Computed values

PBEsol predicts that Tl2CdGeS4 (space group I-42m) has an orientationally averaged effective hole mass (harmonic average) of 0.626 m0, a modulus of rigidity (Hill average) of 12.62 GPa, a polycrystalline Young's modulus (Hill) of 33.65 GPa, a c11 of 51.63 GPa and a c12 of 19.78 GPa.

rVV10 predicts that a sheet of NbSe2IBr (space group P-1) (1 layer) (remark: doubtful) has an orientationally averaged effective hole mass (harmonic average) of 1.509 m0.

WC gives monoclinic Y4N2STeSe (space group No. 8) an orientationally averaged effective hole mass (harmonic average) of 0.398 m0.

LDA predicts that monoclinic Sc4N2Se3 (space group No. 12) (remark: doubtful) has an orientationally averaged effective hole mass (harmonic average) of 0.457 m0.

r²SCAN+rVV10 gives FrPbCO3F (space group P-6m2) an orientationally averaged effective hole mass (harmonic average) of 0.840 m0.

r2SCAN gives Sr2Pb4Te3Se3 (space group C2/m) (remark: doubtful) an orientationally averaged effective hole mass (harmonic average) of 0.236 m0.

r²SCAN+D3(BJ) predicts that Hf3TiS3Se5 (space group Pm) has an orientationally averaged effective hole mass (harmonic average) of 0.586 m0.

rVV10 predicts that ScSe2 (space group P-1) has an orientationally averaged effective hole mass (harmonic average) of 0.361 m0.

r2SCAN predicts that orthorhombic Ca2GeS4 (space group No. 70) has an orientationally averaged effective hole mass (harmonic average) of 0.881 m0.

r2SCAN predicts that LaAgF4 (space group P4/mmm) (remark: doubtful) has an orientationally averaged effective hole mass (harmonic average) of 7.120 m0.

mBEEF gives a sheet of CdI2 (space group P-3m1) (4 layers) an orientationally averaged effective hole mass (harmonic average) of 1.035 m0.

LDA gives rhombohedral TiP2S6 (space group No. 146) an orientationally averaged effective hole mass (harmonic average) of 1.225 m0.

HSE06 predicts that monoclinic CoSr3C3PN2 (space group No. 6) has an orientationally averaged effective hole mass (harmonic average) of 2.419 m0.

PBEsol gives Na3Cu3P2Se7S (space group P1) an orientationally averaged effective hole mass (harmonic average) of 0.744 m0 and a ΔH_mix relative to Na3Cu3P2S8 (P1) and Na3Cu3P2Se8 (P1) of -0.427 meV atom⁻¹.

sX-LDA predicts that tetragonal HfBa2S2Se2 (space group No. 139) (remark: doubtful) has an orientationally averaged effective hole mass (harmonic average) of 0.787 m0.

PBEsol gives triclinic RuW2Se4 (space group No. 2) an orientationally averaged effective hole mass (harmonic average) of 0.643 m0, a modulus of rigidity (Hill average) of 34.46 GPa, a polycrystalline Young's modulus (Hill) of 84.90 GPa, a polycrystalline Poisson's ratio ν (Hill average) of 0.232 and a longitudinal wave velocity of the polycrystalline aggregate of 3.319 km s⁻¹.